Calculated properties

| compound | space group | case | theory | remark | result |
|---|---|---|---|---|---|
| trigonal YbZn2Sb2 | P-3m1 | mobile holes (h⁺) | r2SCAN + spin-orbit coupling | The undoped crystal's own electrons and holes change the coefficient by 10 μV/K or more up to 10²¹ per cm³ at 300 K, up to 10²¹ at 600 K and up to 10²¹ at 900 K, and the second set's often at heavier doping and lower temperature too. Those values, of which some even have their sign reversed, hang on the overlap, and on giving electrons and holes the same relaxation time. r2SCAN can close a real gap | 900 K Seebeck coefficient when doped to 1e+18 carriers per cubic centimeter -70 μV K⁻¹; 900 K Seebeck coefficient when doped to 1e+19 carriers per cubic centimeter -70 μV K⁻¹; 900 K Seebeck coefficient when doped to 1e+20 carriers per cubic centimeter -71 μV K⁻¹; 900 K Seebeck coefficient when doped to 1e+21 carriers per cubic centimeter -77 μV K⁻¹ |
| Cs2SiAs2 | Ibam | electrons | r2SCAN + spin-orbit coupling | - | 900 K Seebeck coefficient when doped to 1e+18 carriers per cubic centimeter -750 μV K⁻¹; 900 K Seebeck coefficient when doped to 1e+19 carriers per cubic centimeter -553 μV K⁻¹; 900 K Seebeck coefficient when doped to 1e+20 carriers per cubic centimeter -355 μV K⁻¹; 900 K Seebeck coefficient when doped to 1e+21 carriers per cubic centimeter -157 μV K⁻¹ |
| Tl2Te3 | C2/c | holes | HSE06 + spin-orbit coupling | - | 900 K Seebeck coefficient when doped to 1e+18 carriers per cubic centimeter -89 μV K⁻¹; 900 K Seebeck coefficient when doped to 1e+19 carriers per cubic centimeter 427 μV K⁻¹; 900 K Seebeck coefficient when doped to 1e+20 carriers per cubic centimeter 297 μV K⁻¹; 900 K Seebeck coefficient when doped to 1e+21 carriers per cubic centimeter 127 μV K⁻¹ |
| triclinic BaAgF5 | P-1 | mobile holes (h⁺) | HSE06 + spin-orbit coupling | - | 900 K Seebeck coefficient when doped to 1e+18 carriers per cubic centimeter 799 μV K⁻¹; 900 K Seebeck coefficient when doped to 1e+19 carriers per cubic centimeter 601 μV K⁻¹; 900 K Seebeck coefficient when doped to 1e+20 carriers per cubic centimeter 402 μV K⁻¹; 900 K Seebeck coefficient when doped to 1e+21 carriers per cubic centimeter 199 μV K⁻¹ |
| orthorhombic MgSeO4 | Cmcm | negative charge carriers (e⁻) | r2SCAN + spin-orbit coupling | - | 900 K Seebeck coefficient when doped to 1e+18 carriers per cubic centimeter -556 μV K⁻¹; 900 K Seebeck coefficient when doped to 1e+19 carriers per cubic centimeter -360 μV K⁻¹; 900 K Seebeck coefficient when doped to 1e+20 carriers per cubic centimeter -175 μV K⁻¹ |
| monoclinic Y2CrO6 | C2/c | mobile holes (h⁺) | HSE06 + spin-orbit coupling | - | 900 K Seebeck coefficient when doped to 1e+18 carriers per cubic centimeter 850 μV K⁻¹; 900 K Seebeck coefficient when doped to 1e+19 carriers per cubic centimeter 652 μV K⁻¹; 900 K Seebeck coefficient when doped to 1e+20 carriers per cubic centimeter 454 μV K⁻¹; 900 K Seebeck coefficient when doped to 1e+21 carriers per cubic centimeter 254 μV K⁻¹ |
| Cs2NaAsO4 | P21/m | holes | HSE06 + spin-orbit coupling | The holes are so heavy that they may hop rather than move in bands, which the calculation assumes | 900 K Seebeck coefficient when doped to 1e+18 carriers per cubic centimeter 881 μV K⁻¹; 900 K Seebeck coefficient when doped to 1e+19 carriers per cubic centimeter 683 μV K⁻¹; 900 K Seebeck coefficient when doped to 1e+20 carriers per cubic centimeter 485 μV K⁻¹; 900 K Seebeck coefficient when doped to 1e+21 carriers per cubic centimeter 287 μV K⁻¹ |
| triclinic Bi2MgF12 | P-1 | mobile holes (h⁺) | r2SCAN + spin-orbit coupling | The holes are so heavy that they may hop rather than move in bands, which the calculation assumes | 900 K Seebeck coefficient when doped to 1e+18 carriers per cubic centimeter 909 μV K⁻¹; 900 K Seebeck coefficient when doped to 1e+19 carriers per cubic centimeter 710 μV K⁻¹; 900 K Seebeck coefficient when doped to 1e+20 carriers per cubic centimeter 512 μV K⁻¹; 900 K Seebeck coefficient when doped to 1e+21 carriers per cubic centimeter 315 μV K⁻¹ |
| monoclinic Ca2V2O7 | C2/m | mobile holes (h⁺) | HSE06 + spin-orbit coupling | - | 900 K Seebeck coefficient when doped to 1e+18 carriers per cubic centimeter 859 μV K⁻¹; 900 K Seebeck coefficient when doped to 1e+19 carriers per cubic centimeter 661 μV K⁻¹; 900 K Seebeck coefficient when doped to 1e+20 carriers per cubic centimeter 463 μV K⁻¹; 900 K Seebeck coefficient when doped to 1e+21 carriers per cubic centimeter 266 μV K⁻¹ |
| tetragonal La2Cu2O2SeS | P4mm | negative charge carriers (e⁻) | r2SCAN + spin-orbit coupling | - | 900 K Seebeck coefficient when doped to 1e+18 carriers per cubic centimeter -614 μV K⁻¹; 900 K Seebeck coefficient when doped to 1e+19 carriers per cubic centimeter -416 μV K⁻¹; 900 K Seebeck coefficient when doped to 1e+20 carriers per cubic centimeter -225 μV K⁻¹; 900 K Seebeck coefficient when doped to 1e+21 carriers per cubic centimeter -99 μV K⁻¹ |
| monoclinic ThZr2F12 | C2/m | mobile holes (h⁺) | r2SCAN + spin-orbit coupling | The holes are so heavy that they may hop rather than move in bands, which the calculation assumes | 900 K Seebeck coefficient when doped to 1e+18 carriers per cubic centimeter 860 μV K⁻¹; 900 K Seebeck coefficient when doped to 1e+19 carriers per cubic centimeter 662 μV K⁻¹; 900 K Seebeck coefficient when doped to 1e+20 carriers per cubic centimeter 463 μV K⁻¹; 900 K Seebeck coefficient when doped to 1e+21 carriers per cubic centimeter 262 μV K⁻¹ |
| petedunnite (CaZnSi2O6) | - | negative charge carriers (e⁻) | r2SCAN + spin-orbit coupling | - | 900 K Seebeck coefficient when doped to 1e+18 carriers per cubic centimeter -526 μV K⁻¹; 900 K Seebeck coefficient when doped to 1e+19 carriers per cubic centimeter -329 μV K⁻¹; 900 K Seebeck coefficient when doped to 1e+20 carriers per cubic centimeter -149 μV K⁻¹ |
| orthorhombic CaIr2B2 | Fddd | negative charge carriers (e⁻) | r2SCAN + spin-orbit coupling | The undoped crystal's own electrons and holes change the coefficient by 10 μV/K or more up to 10²¹ per cm³ at 300 K, up to 10²¹ at 600 K and up to 10²¹ at 900 K, and the second set's often at heavier doping and lower temperature too. Those values, of which some even have their sign reversed, hang on the overlap, and on giving electrons and holes the same relaxation time. r2SCAN can close a real gap. HSE06 gives these bands no gap | 900 K Seebeck coefficient when doped to 1e+18 carriers per cubic centimeter 30 μV K⁻¹; 900 K Seebeck coefficient when doped to 1e+19 carriers per cubic centimeter 30 μV K⁻¹; 900 K Seebeck coefficient when doped to 1e+20 carriers per cubic centimeter 29 μV K⁻¹; 900 K Seebeck coefficient when doped to 1e+21 carriers per cubic centimeter 15 μV K⁻¹ |
| triclinic NaClO4·2H2O | P-1 | negative charge carriers (e⁻) | r2SCAN + spin-orbit coupling | - | 900 K Seebeck coefficient when doped to 1e+18 carriers per cubic centimeter -568 μV K⁻¹; 900 K Seebeck coefficient when doped to 1e+19 carriers per cubic centimeter -370 μV K⁻¹; 900 K Seebeck coefficient when doped to 1e+20 carriers per cubic centimeter -183 μV K⁻¹ |
| gamma-Ca2GeO4 | - | negative charge carriers (e⁻) | r2SCAN + spin-orbit coupling | - | 900 K Seebeck coefficient when doped to 1e+18 carriers per cubic centimeter -541 μV K⁻¹; 900 K Seebeck coefficient when doped to 1e+19 carriers per cubic centimeter -344 μV K⁻¹; 900 K Seebeck coefficient when doped to 1e+20 carriers per cubic centimeter -162 μV K⁻¹ |
| orthorhombic Al2SnO4 | Ama2 | mobile holes (h⁺) | HSE06 + spin-orbit coupling | - | 900 K Seebeck coefficient when doped to 1e+18 carriers per cubic centimeter 821 μV K⁻¹; 900 K Seebeck coefficient when doped to 1e+19 carriers per cubic centimeter 623 μV K⁻¹; 900 K Seebeck coefficient when doped to 1e+20 carriers per cubic centimeter 424 μV K⁻¹; 900 K Seebeck coefficient when doped to 1e+21 carriers per cubic centimeter 227 μV K⁻¹ |
| cubic Bi4Si3O12 | I-43d | negative charge carriers (e⁻) | HSE06 + spin-orbit coupling | - | 900 K Seebeck coefficient when doped to 1e+18 carriers per cubic centimeter -788 μV K⁻¹; 900 K Seebeck coefficient when doped to 1e+19 carriers per cubic centimeter -589 μV K⁻¹; 900 K Seebeck coefficient when doped to 1e+20 carriers per cubic centimeter -391 μV K⁻¹; 900 K Seebeck coefficient when doped to 1e+21 carriers per cubic centimeter -192 μV K⁻¹ |
| triclinic Cu4Mo5O17 | P-1 | negative charge carriers (e⁻) | r2SCAN + spin-orbit coupling | The undoped crystal's own electrons and holes change the coefficient by 10 μV/K or more up to 10¹⁸ per cm³ at 600 K and up to 10¹⁹ at 900 K, and the second set's often at heavier doping and lower temperature too. Those values hang on the gap, and on giving electrons and holes the same relaxation time. r2SCAN usually makes a gap too narrow. HSE06 gives these bands a gap of 1.66 eV; The electrons are so heavy that they may hop rather than move in bands, which the calculation assumes | 900 K Seebeck coefficient when doped to 1e+18 carriers per cubic centimeter -221 μV K⁻¹; 900 K Seebeck coefficient when doped to 1e+19 carriers per cubic centimeter -373 μV K⁻¹; 900 K Seebeck coefficient when doped to 1e+20 carriers per cubic centimeter -379 μV K⁻¹; 900 K Seebeck coefficient when doped to 1e+21 carriers per cubic centimeter -190 μV K⁻¹ |
| kesterite-type Ag2ZnGeS4 | - | negative charge carriers (e⁻) | r2SCAN + spin-orbit coupling | - | 900 K Seebeck coefficient when doped to 1e+18 carriers per cubic centimeter -433 μV K⁻¹; 900 K Seebeck coefficient when doped to 1e+19 carriers per cubic centimeter -242 μV K⁻¹; 900 K Seebeck coefficient when doped to 1e+20 carriers per cubic centimeter -97 μV K⁻¹ |
| D024 HfPt3 | P63/mmc | electrons | r2SCAN + spin-orbit coupling | The undoped crystal's own electrons and holes change the coefficient by 10 μV/K or more up to 10²¹ per cm³ at 300 K, up to 10²¹ at 600 K and up to 10²¹ at 900 K, and the second set's often at heavier doping and lower temperature too. Those values hang on the overlap, and on giving electrons and holes the same relaxation time. HSE06 gives these bands no gap | 900 K Seebeck coefficient when doped to 1e+18 carriers per cubic centimeter -1 μV K⁻¹; 900 K Seebeck coefficient when doped to 1e+19 carriers per cubic centimeter -2 μV K⁻¹; 900 K Seebeck coefficient when doped to 1e+20 carriers per cubic centimeter -4 μV K⁻¹; 900 K Seebeck coefficient when doped to 1e+21 carriers per cubic centimeter -16 μV K⁻¹ |
| ZnPdPt2O6 | Cmmm | holes | HSE06 + spin-orbit coupling | - | 900 K Seebeck coefficient when doped to 1e+18 carriers per cubic centimeter 746 μV K⁻¹; 900 K Seebeck coefficient when doped to 1e+19 carriers per cubic centimeter 547 μV K⁻¹; 900 K Seebeck coefficient when doped to 1e+20 carriers per cubic centimeter 349 μV K⁻¹; 900 K Seebeck coefficient when doped to 1e+21 carriers per cubic centimeter 147 μV K⁻¹ |
| rhombohedral Sn2O3 | R-3 | negative charge carriers (e⁻) | HSE06 + spin-orbit coupling | - | 900 K Seebeck coefficient when doped to 1e+18 carriers per cubic centimeter -791 μV K⁻¹; 900 K Seebeck coefficient when doped to 1e+19 carriers per cubic centimeter -592 μV K⁻¹; 900 K Seebeck coefficient when doped to 1e+20 carriers per cubic centimeter -394 μV K⁻¹; 900 K Seebeck coefficient when doped to 1e+21 carriers per cubic centimeter -195 μV K⁻¹ |
| monoclinic Nb2PdS5 | C2/m | mobile holes (h⁺) | r2SCAN + spin-orbit coupling | The undoped crystal's own electrons and holes change the coefficient by 10 μV/K or more up to 10²¹ per cm³ at 300 K, up to 10²¹ at 600 K and up to 10²¹ at 900 K, and the second set's often at heavier doping and lower temperature too. Those values, of which some even have their sign reversed, hang on the overlap, and on giving electrons and holes the same relaxation time. r2SCAN can close a real gap. HSE06 gives these bands no gap | 900 K Seebeck coefficient when doped to 1e+18 carriers per cubic centimeter -19 μV K⁻¹; 900 K Seebeck coefficient when doped to 1e+19 carriers per cubic centimeter -19 μV K⁻¹; 900 K Seebeck coefficient when doped to 1e+20 carriers per cubic centimeter -17 μV K⁻¹; 900 K Seebeck coefficient when doped to 1e+21 carriers per cubic centimeter 7 μV K⁻¹ |
| orthorhombic LiSrTa2O6(OH) | Ama2 | negative charge carriers (e⁻) | r2SCAN + spin-orbit coupling | - | 900 K Seebeck coefficient when doped to 1e+18 carriers per cubic centimeter -584 μV K⁻¹; 900 K Seebeck coefficient when doped to 1e+19 carriers per cubic centimeter -386 μV K⁻¹; 900 K Seebeck coefficient when doped to 1e+20 carriers per cubic centimeter -192 μV K⁻¹; 900 K Seebeck coefficient when doped to 1e+21 carriers per cubic centimeter -60 μV K⁻¹ |
| triclinic CaSn2O5 | P-1 | negative charge carriers (e⁻) | HSE06 + spin-orbit coupling | - | 900 K Seebeck coefficient when doped to 1e+18 carriers per cubic centimeter -496 μV K⁻¹; 900 K Seebeck coefficient when doped to 1e+19 carriers per cubic centimeter -300 μV K⁻¹; 900 K Seebeck coefficient when doped to 1e+20 carriers per cubic centimeter -127 μV K⁻¹ |
| Ca3Al3NbSi2O14 | P321 | holes | HSE06 + spin-orbit coupling | The holes are so heavy that they may hop rather than move in bands, which the calculation assumes | 900 K Seebeck coefficient when doped to 1e+18 carriers per cubic centimeter 845 μV K⁻¹; 900 K Seebeck coefficient when doped to 1e+19 carriers per cubic centimeter 647 μV K⁻¹; 900 K Seebeck coefficient when doped to 1e+20 carriers per cubic centimeter 448 μV K⁻¹; 900 K Seebeck coefficient when doped to 1e+21 carriers per cubic centimeter 250 μV K⁻¹ |
| BaGaNbO5 | C2/c | holes | r2SCAN + spin-orbit coupling | - | 900 K Seebeck coefficient when doped to 1e+18 carriers per cubic centimeter 835 μV K⁻¹; 900 K Seebeck coefficient when doped to 1e+19 carriers per cubic centimeter 636 μV K⁻¹; 900 K Seebeck coefficient when doped to 1e+20 carriers per cubic centimeter 438 μV K⁻¹; 900 K Seebeck coefficient when doped to 1e+21 carriers per cubic centimeter 244 μV K⁻¹ |
| Al2Mo3O12 | Pbcn | electrons | DFT-HSE06 | The electrons are so heavy that they may hop rather than move in bands, which the calculation assumes | 900 K Seebeck coefficient when doped to 1e+18 carriers per cubic centimeter -839 μV K⁻¹; 900 K Seebeck coefficient when doped to 1e+19 carriers per cubic centimeter -641 μV K⁻¹; 900 K Seebeck coefficient when doped to 1e+20 carriers per cubic centimeter -442 μV K⁻¹; 900 K Seebeck coefficient when doped to 1e+21 carriers per cubic centimeter -244 μV K⁻¹ |
| columbite-type MgNb2O6 | - | mobile holes (h⁺) | HSE06 + spin-orbit coupling | - | 900 K Seebeck coefficient when doped to 1e+18 carriers per cubic centimeter 855 μV K⁻¹; 900 K Seebeck coefficient when doped to 1e+19 carriers per cubic centimeter 657 μV K⁻¹; 900 K Seebeck coefficient when doped to 1e+20 carriers per cubic centimeter 458 μV K⁻¹; 900 K Seebeck coefficient when doped to 1e+21 carriers per cubic centimeter 261 μV K⁻¹ |
| triclinic YPSe2S2 | P-1 | mobile holes (h⁺) | r2SCAN + spin-orbit coupling | - | 900 K Seebeck coefficient when doped to 1e+18 carriers per cubic centimeter 754 μV K⁻¹; 900 K Seebeck coefficient when doped to 1e+19 carriers per cubic centimeter 556 μV K⁻¹; 900 K Seebeck coefficient when doped to 1e+20 carriers per cubic centimeter 358 μV K⁻¹; 900 K Seebeck coefficient when doped to 1e+21 carriers per cubic centimeter 162 μV K⁻¹ |
| triclinic CdC2O2N2H6I2 | P-1 | negative charge carriers (e⁻) | r2SCAN + spin-orbit coupling | - | 900 K Seebeck coefficient when doped to 1e+18 carriers per cubic centimeter -718 μV K⁻¹; 900 K Seebeck coefficient when doped to 1e+19 carriers per cubic centimeter -520 μV K⁻¹; 900 K Seebeck coefficient when doped to 1e+20 carriers per cubic centimeter -322 μV K⁻¹; 900 K Seebeck coefficient when doped to 1e+21 carriers per cubic centimeter -130 μV K⁻¹ |
| monoclinic Sr5Si2N6 | C2/c | negative charge carriers (e⁻) | HSE06 + spin-orbit coupling | - | 900 K Seebeck coefficient when doped to 1e+18 carriers per cubic centimeter -522 μV K⁻¹; 900 K Seebeck coefficient when doped to 1e+19 carriers per cubic centimeter -325 μV K⁻¹; 900 K Seebeck coefficient when doped to 1e+20 carriers per cubic centimeter -144 μV K⁻¹ |